DFT results

At the r²SCAN+rVV10 level, polar orthorhombic (Pca21) Hf0.5Zr0.5O2 with Y on 6.25% of the cation sites and compensating vacancies on 1.56% of the O sites (clamped to the polar phase's (111) plane at -1% biaxial strain, in its own lowest orientation, one quasi-random Hf15Zr15Y2O63 cell) shows an average Bader charge of Y of 2.23 e, an average Bader charge of Hf of 2.73 e, an average Bader charge of Zr of 2.69 e and an average Bader charge of O of -1.36 e.
At the r²SCAN+rVV10 level, P21/c ZrO$_2$ with 6.25% of the cations replaced by Y, charge-balanced by O vacancies at 1.56% site concentration (coherent with the (001) plane of the polar phase at -3% biaxial strain, in its own most stable orientation, one SQS supercell (Zr$_{30}$Y$_2$O$_{63}$)) shows an average Bader charge of Y of 2.23 e, an average Bader charge of Zr of 2.67 e and an average Bader charge of O of -1.34 e.
At the r²SCAN+rVV10 level, the nonpolar Pbcn phase of HfO$_2$ with 6.25% of the cations replaced by Y, 3.12% by Ce and 1.56% of the O atoms removed for charge neutrality (fully relaxed, single Hf$_{29}$Y$_2$CeO$_{63}$ SQS) shows an average Bader charge of Y of 2.27 e, an average Bader charge of Hf of 2.73 e, an average Bader charge of Ce of 2.44 e and an average Bader charge of O of -1.37 e.
At the r²SCAN+rVV10 level, Y-doped antipolar o-ZrO$_2$ (Pbca), Y on 6.25% of cation sites, 1.56% compensating and 1.56% uncompensated V_O as fractions of O sites (fully relaxed, single Zr$_{30}$Y$_2$O$_{62}$ SQS) shows an average Bader charge of Y of 2.23 e, an average Bader charge of Zr of 2.65 e and an average Bader charge of O of -1.35 e.